Calculated properties

compound & space group & method & result \\
\hline
La2CoSi & Amm2, no. 38 & r2SCAN+SOC & magnetic anisotropy constant 0.33 MJ/m³; magnetic anisotropy energy 0.21 meV per magnetic atom \\
Ni14AlP & P4/mmm, no. 123 & r2SCAN+SOC & magnetic anisotropy constant -0.071 MJ/m³; magnetic anisotropy energy -0.0062 meV per magnetic atom \\
Ca2Ag2IrO6 & C2/m, no. 12 & r2SCAN+SOC & magnetic anisotropy constant 11.3 MJ/m³; magnetic anisotropy energy 12 meV per magnetic atom \\
La2Fe9Al & Cmmm, no. 65 & r2SCAN+SOC & magnetic anisotropy constant 1.25 MJ/m³; magnetic anisotropy energy 0.17 meV per magnetic atom; magnetic anisotropy field 2.5 T; magnetic hardness parameter 0.99; bound on the energy product 321 kJ/m³ \\
SnVF4 & C2/c, no. 15 & r2SCAN+SOC & magnetic anisotropy constant 0.13 MJ/m³; magnetic anisotropy energy 0.071 meV per magnetic atom \\
ZrTi3Sb2 & Pmc21, no. 26 & r2SCAN+SOC & magnetic anisotropy constant 0.17 MJ/m³; magnetic anisotropy energy 0.040 meV per magnetic atom \\
Sc3Fe & Immm & r2SCAN+SOC & magnetic anisotropy constant 0.19 MJ/m³; magnetic anisotropy energy 0.099 meV per magnetic atom \\
VNi2Pt & I-4m2, no. 119 & r2SCAN+SOC & magnetic anisotropy constant 0.15 MJ/m³; magnetic anisotropy energy 0.046 meV per magnetic atom \\
Hf2Co2Cu & Immm, no. 71 & r2SCAN+SOC & magnetic anisotropy constant 0.015 MJ/m³; magnetic anisotropy energy 0.0036 meV per magnetic atom \\
ZrFe5Si3 & P4/mmm, no. 123 & r2SCAN+SOC & magnetic anisotropy constant -0.84 MJ/m³; magnetic anisotropy energy -0.12 meV per magnetic atom \\
FeNi2Pd8 & C2/m & r2SCAN+SOC & magnetic anisotropy constant 0.35 MJ/m³; magnetic anisotropy energy 0.11 meV per magnetic atom; magnetic anisotropy field 1.5 T; magnetic hardness parameter 1.12; bound on the energy product 70 kJ/m³ \\
HfFePt2 & I4/mmm, no. 139 & r2SCAN+SOC & magnetic anisotropy constant -3.17 MJ/m³; magnetic anisotropy energy -1.2 meV per magnetic atom \\
CrFe2Co & P4/mmm, no. 123 & r2SCAN+SOC & magnetic anisotropy constant 1.04 MJ/m³; magnetic anisotropy energy 0.076 meV per magnetic atom; magnetic anisotropy field 3.7 T; magnetic hardness parameter 1.61; bound on the energy product 100 kJ/m³ \\
CrMnFeAl & R3m, no. 160 & r2SCAN+SOC & magnetic anisotropy constant 0.26 MJ/m³; magnetic anisotropy energy 0.028 meV per magnetic atom \\
Fe4Ni15Sn & P4/mmm, no. 123 & r2SCAN+SOC & magnetic anisotropy constant -0.14 MJ/m³; magnetic anisotropy energy -0.011 meV per magnetic atom \\
CrNi4Ru & C2/m, no. 12 & r2SCAN+SOC & magnetic anisotropy constant 0.051 MJ/m³; magnetic anisotropy energy 0.022 meV per magnetic atom \\
VIrPt2 & P4/mmm, no. 123 & r2SCAN+SOC & magnetic anisotropy constant 1.60 MJ/m³; magnetic anisotropy energy 0.58 meV per magnetic atom \\
Cu2NiSe2 & Ibam, no. 72 & r2SCAN+SOC & magnetic anisotropy constant 0.33 MJ/m³; magnetic anisotropy energy 0.16 meV per magnetic atom \\
CsPbCrCl6 & P312, no. 149 & r2SCAN+SOC & magnetic anisotropy constant 0.011 MJ/m³ \\
LaMn2Al9 & P6/mmm, no. 191 & r2SCAN+SOC & magnetic anisotropy constant -0.015 MJ/m³; magnetic anisotropy energy -0.010 meV per magnetic atom \\
MnNi15Al4 & P4/mmm & r2SCAN+SOC & magnetic anisotropy constant -0.12 MJ/m³; magnetic anisotropy energy -0.028 meV per magnetic atom \\
Mg3NbCo8 & P3m1, no. 156 & r2SCAN+SOC & magnetic anisotropy constant 0.78 MJ/m³; magnetic anisotropy energy 0.095 meV per magnetic atom; magnetic anisotropy field 2.2 T; magnetic hardness parameter 1.09; bound on the energy product 164 kJ/m³ \\
Ni5PtAl2 & Pbam, no. 55 & r2SCAN+SOC & magnetic anisotropy constant 0.096 MJ/m³; magnetic anisotropy energy 0.011 meV per magnetic atom \\
Ti3Mn4Si4 & Immm, no. 71 & r2SCAN+SOC & magnetic anisotropy constant 0.16 MJ/m³; magnetic anisotropy energy 0.039 meV per magnetic atom \\